When a Se substitutional on Br (Se_Br) in NaIBr2 (#194) (1 in 16) is calculated with EV93, the net spin magnetic moment per cell is 1.004 μ_B and the maximum spin magnetic moment on a single atom is 0.296 μ_B. We ran AM05 on a neutral Ca interstitial in RbCaVCl6 (P312) (27-atom cell) and found that its net spin magnetic moment per cell is 8 μ_B and its maximum spin magnetic moment on a single atom is 2.428 μ_B. We ran r²SCAN on a Pb substitutional on Al (Pb_Al) in CsAlSe2 (#40) (1 in 8) and found that its net spin magnetic moment per cell is 1 μ_B and its maximum spin magnetic moment on a single atom is 0.213 μ_B. We ran PBEsol on an Au substitutional on Mg (Au_Mg) in wurtzite-derived magnesium germanium nitride (1 in 8) (remark: doubtful: the moment doesn't fit the electron count, so bands are partly filled on this k-mesh) and found that its net spin magnetic moment per cell is 0.852 μ_B and its maximum spin magnetic moment on a single atom is 0.239 μ_B. We ran r²SCAN on a Sb substitutional on Cd (Sb_Cd) in AgCuCdSiS4 (#82) (1 in 4) and found that its net spin magnetic moment per cell is 1 μ_B and its maximum spin magnetic moment on a single atom is 0.356 μ_B. We ran LDA on a neutral native vanadium interstitial in VAl2Cl8 (#15) (44-atom cell) and found that its net spin magnetic moment per cell is 11 μ_B and its maximum spin magnetic moment on a single atom is 2.780 μ_B. We ran LDA on V substituting for Pt in fluorite-type PtAl2 (Fm-3m) (1 in 8) (remark: doubtful: the result may owe much to the strain of another method's geometry) and found that its net spin magnetic moment per cell is 2.208 μ_B and its maximum spin magnetic moment on a single atom is 1.517 μ_B. We ran r²SCAN on neutral interstitial H (H_i) in LiFeO3 (#148) (40-atom cell) and found that its net spin magnetic moment per cell is 1 μ_B and its maximum spin magnetic moment on a single atom is 2.508 μ_B. We ran mBEEF on a N substitutional on O (N_O) (2-fold site) in lithium potassium sulfate (KLiSO4) (#173) (1 in 24) and found that its net spin magnetic moment per cell is 1 μ_B and its maximum spin magnetic moment on a single atom is 0.535 μ_B. When Be substituting for Ge in GeS2 (I-42d) (1 in 10) is calculated with r²SCAN, the net spin magnetic moment per cell is 1.999 μ_B and the maximum spin magnetic moment on a single atom is 0.290 μ_B. When Ge substituting for Ni in L12 Ni3Fe (Pm-3m) (1 in 24) is calculated with r2SCAN+rVV10 (remark: doubtful), the net spin magnetic moment per cell is 41.14 μ_B. We ran PBEsol+SOC on Cr substituting for Ni in 2H-BaNiO3 (P63/mmc) (1 in 6) and found that its net spin magnetic moment per cell is 2 μ_B, its maximum spin magnetic moment on a single atom is 1.507 μ_B and its maximum absolute local orbital moment is 0.012 μ_B. We ran TASK on neutral antisite La on the Ca sublattice (La_Ca) in Ca2LaTaO6 (#148) (30-atom cell) and found that its net spin magnetic moment per cell is 1 μ_B and its maximum spin magnetic moment on a single atom is 0.639 μ_B. When a neutral Cd vacancy (site 2 of 2) in Cd2HgSe3 (R3) (24-atom cell) is calculated with AM05 (remark: doubtful: the moment doesn't fit the electron count, so bands are partly filled on this k-mesh), the net spin magnetic moment per cell is 0.919 μ_B and the maximum spin magnetic moment on a single atom is 0.103 μ_B. We ran r2SCAN+D3(BJ) on a Mg substitutional on Sc (Mg_Sc) in ScIn2AlN4 (#38) (1 in 4) and found that its net spin magnetic moment per cell is 1 μ_B and its maximum spin magnetic moment on a single atom is 0.124 μ_B. We ran RS-DDH on a Nb substitutional on Bi (Nb_Bi) in Bi2Si3O9 (#176) (1 in 4) and found that its net spin magnetic moment per cell is 2 μ_B and its maximum spin magnetic moment on a single atom is 1.470 μ_B.